Computed values

crystal  space group  case  theory  remark  result  lab value
zinc-blende ZnSe  F-43m  Li on Zn's site  r2SCAN with HSE06 band edges + a hydrogenic model with r2SCAN's band mass  the host's gap may be too narrow; this method missed its lab check  transition level above valence band (0/-1) 0.11 eV; transition level below conduction band (0/-1) 2.31 eV  ZnSe (F-43m): defect level above the valence band = 114 meV, or 0.114 eV (for Li, acceptor, cation site)
Cr on Zr's site in free-standing monolayer 1T-ZrS2  -  -  HSE  the defect holds the carrier little better than the perfect sheet does; such values missed their lab check  transition level above valence band (+2/+1) -0.38 eV; transition level below conduction band (+2/+1) 2.44 eV; transition level relative to the vacuum level (+2/+1) -7.49 eV  -
cubic SrTiO3  Pm-3m  Mo on Ti's site  r2SCAN with HSE06 band edges  less sure for a partly filled d or f shell; a charge may not be stable; the host's gap is unsure  transition level above valence band (0/-1) 2.86 eV; transition level below conduction band (0/-1) 0.47 eV  -
monoclinic ordered In₀.₁₂₅Al₀.₈₇₅N  Cm  Y incorporated on the Al sublattice (Y_Al), an ordered alloy, on the 2a site with 4 N neighbours at a mean 1.91 Å  r2SCAN with HSE06 band edges + a polaron self-interaction correction  may be too deep; less sure for a partly filled d or f shell; the host's gap may be too narrow  transition level above valence band (+1/0) 0.28 eV; transition level below conduction band (+1/0) 4.25 eV  -
diamond cubic elemental silicon  Fd-3m  Ag at an interstitial site (Agᵢ)  HSE06 + a hydrogenic model with r2SCAN's band mass  a lower state may be missing; less sure for a partly filled d or f shell; this method missed its lab check  transition level above valence band (+1/0) 1.11 eV; transition level below conduction band (+1/0) 0.03 eV  -
wurtzite cadmium(II) selenide  P6₃mc  Sb incorporated on the Se sublattice (Sb_Se)  r2SCAN+rVV10 with HSE06 band edges + a polaron self-interaction correction  spin-orbit coupling matters here, and is left out; may be too deep; this method missed its lab check  transition level above valence band (0/-1) 0.97 eV; transition level below conduction band (0/-1) 0.61 eV  -
substitutional N on the Se sublattice next to an adjacent V_Se in the same Se sublayer of unsupported monolayer 2H-MoSe₂  -  -  r2SCAN+rVV10  such values missed their lab check  transition level above valence band (-1/-2) 2.20 eV; transition level below conduction band (-1/-2) -0.63 eV; transition level relative to the vacuum level (-1/-2) -3.38 eV  -
interstitial Si inside the layer of free-standing monolayer MoSi₂N₄  -  -  dielectric-dependent range-separated hybrid r2SCAN  the same atoms are lower as another defect; such values missed their lab check  transition level above valence band (+1/0) 0.88 eV; transition level below conduction band (+1/0) 1.97 eV; transition level relative to the vacuum level (+1/0) -5.14 eV; transition level above valence band (0/-1) 2.73 eV; transition level below conduction band (0/-1) 0.12 eV; transition level relative to the vacuum level (0/-1) -3.30 eV  -
monoclinic ordered Sc₀.₁₂₅Al₀.₈₇₅N  Cm  As at an interstitial site (Asᵢ), an ordered alloy  G0W0 from r2SCAN + r2SCAN relaxation energies  a lower state may be missing; the guest may have taken a host atom's site; the host's gap may be too narrow; not converged with the cell's size; not checked against measurements  transition level above valence band (-1/-3) 5.13 eV  -
cubic boron monophosphide  -  Mo at an interstitial site (Moᵢ)  G0W0 from r2SCAN + r2SCAN relaxation energies  a lower state may be missing; less sure for a partly filled d or f shell; not converged with the cell's size; not checked against measurements  transition level above valence band (+1/0) 0.83 eV  -
cubic dysprosium(III) oxide  -  Al at an interstitial site (Alᵢ)  DD-RSH-CAM  a lower state may be missing; the host's gap may be too wide; this method missed its lab check; 4f levels left out  transition level above valence band (+3/+2) 5.08 eV; transition level below conduction band (+3/+2) 1.66 eV; transition level above valence band (0/-1) 6.17 eV; transition level below conduction band (0/-1) 0.57 eV  -
Mg_Sn defect in a free-standing 1T-SnSe₂ monolayer  -  -  r2SCAN+rVV10 + SOC  such values missed their lab check  transition level above valence band (+2/0) -0.17 eV; transition level below conduction band (+2/0) 1.24 eV; transition level relative to the vacuum level (+2/0) -6.46 eV; transition level above valence band (0/-2) 1.01 eV; transition level below conduction band (0/-2) 0.07 eV; transition level relative to the vacuum level (0/-2) -5.29 eV  -
BN  F-43m  interstitial Mo  r2SCAN with HSE06 band edges  a lower state may be missing; less sure for a partly filled d or f shell; an unsure finite-size correction; the host's gap may be too narrow  transition level above valence band (+3/+2) 1.66 eV; transition level below conduction band (+3/+2) 4.13 eV  -
monoclinic ordered Hf₀.₅Zr₀.₅O₂  Pc  N-Mg pair (N_O–Mg_Hf), an ordered alloy, in its lowest form at each charge  HSE  not checked against measurements  transition level above valence band (+3/+2) 1.35 eV; pressure coefficient of the transition level's height above the valence band (+3/+2) -24 meV/GPa; pressure coefficient of the transition level's depth below the conduction band (+3/+2) 34 meV/GPa  -
N_Se substitutional impurity in free-standing monolayer SnSe with a puckered honeycomb lattice  -  -  r2SCAN+rVV10  one charge is never the lowest in HSE06 (negative U); such values missed their lab check  transition level above valence band (+1/0) 0.11 eV; transition level below conduction band (+1/0) 1.27 eV; transition level relative to the vacuum level (+1/0) -4.54 eV; transition level above valence band (0/-1) 0.27 eV; transition level below conduction band (0/-1) 1.12 eV; transition level relative to the vacuum level (0/-1) -4.38 eV  -
YAG (yttrium aluminium garnet)  -  Si incorporated on the O sublattice (Si_O)  HSE  an unsure finite-size correction; the host's gap may be too narrow  transition level above valence band (+6/+4) 2.31 eV; transition level below conduction band (+6/+4) 3.99 eV  -